First-principles data

compound	symmetry	case	theory	remark	result	observed
β-Ga1.5In0.5O3/β-In0.25Al0.75GaO3, strained to β-In0.25Ga1.75O3 (010)	-	-	a dielectric-dependent hybrid + SOC	this method failed a lab check: barrier for holes	hole barrier from the first layer into the second -0.0130 eV	-
PdCoO2 (01-15) (R-3m) deposited on LaRu2 (111) (Fd-3m), fit 2	-	-	r2SCAN+rVV10	-	work of separation 3.68 J/m²; shortest distance across 2.28 Å; contact potential 2.54 eV	-
In0.5Ga0.5As0.9375P0.0625/In0.75Al0.25As0.125P0.875, strained to InP (001)	-	-	HSE06 + SOC	-	electron barrier from the first layer into the second 0.534 eV; hole barrier from the first layer into the second 0.424 eV; calculated first layer's gap 0.698 eV; calculated second layer's gap 1.66 eV	-
W2Be	I4/mcm	-	DFT-PBEsol	-	bulk modulus 283 GPa	-
In0.375Ga0.625As0.875Sb0.125/Al0.75Ga0.25As0.3125Sb0.6875, strained to InP (001)	-	-	HSE06 + SOC	-	electron barrier from the first layer into the second 0.901 eV; hole barrier from the first layer into the second -0.110 eV; calculated first layer's gap 0.502 eV; calculated second layer's gap 1.29 eV	-
Ga0.875In0.125N/Ga0.125Al0.875N, strained to GaN (0001)	-	-	HSE06 + SOC	-	electron barrier from the first layer into the second 1.42 eV; calculated first layer's gap 2.75 eV; calculated second layer's gap 4.80 eV	-
KCl (100) (Fm-3m)/CdSe (100) (F-43m) interface	-	-	r2SCAN+rVV10 with HSE06 band edges	-	valence offset (film less substrate) -2.49 eV; conduction offset (film less substrate) 2.71 eV	-
ZrSSe on MoS2	-	-	HSE06 with r2SCAN's spin-orbit shift	-	calculated lower sheet's gap 2.07 eV; calculated upper sheet's gap 1.38 eV	-
F-43m ZnSe(110) on P41212 SiO2(100)	-	-	r2SCAN+rVV10 with HSE06 band edges	-	valence offset (film less substrate) 2.32 eV; conduction offset (film less substrate) -2.89 eV	-
BaTe (100) (Fm-3m) deposited on Ga7Te10 (01-12) (R32)	-	-	r2SCAN+rVV10	-	work of separation 0.487 J/m²; shortest distance across 2.68 Å; interface dipole -1.38 eV	-
Cu (100) (Fm-3m) on top of GaN (11-20) (P6_3mc)	-	-	r2SCAN+rVV10 with HSE06 band edges	this method failed a lab check: a barrier's change between two metals on one substrate	electron barrier 1.15 eV; hole barrier 2.05 eV	Cu on GaN: Schottky barrier for electrons = 1.41 eV (film, 5e+17 carriers per cm³, sputtered Cu, C-V)
Al2Si8C9O	No. 4	start: r²SCAN	GW (G0W0 from r2SCAN)	-	calculated band gap 3.64 eV	-
MgBr2 (0001) (P-3m1) deposited on Sc2S3 (001) (Fddd)	-	-	r2SCAN+rVV10	-	work of separation 0.204 J/m²; shortest distance across 3.34 Å; interface dipole -0.506 eV	-
Co3Si5Sb	No. 164	partner: Cu(111)	r2SCAN+rVV10	-	work of adhesion to Cu(111) by r2SCAN+rVV10 1.84 J/m²; wetting ratio with Cu(111) by r2SCAN+rVV10 0.49; energy of the interface with Cu(111) by r2SCAN+rVV10 0.34 J/m²	-
In (101) (I4/mmm) on top of LaOCl (001) (P4/nmm)	-	-	r2SCAN+rVV10 with HSE06 band edges	this method failed a lab check: a barrier's change between two metals on one substrate	electron barrier 1.43 eV; hole barrier 4.17 eV	-
Ir(001) on Sr-ended SrZrO3(010) (orthorhombic perovskite structure)	-	-	r2SCAN+rVV10	-	spacing 2.27 Å	-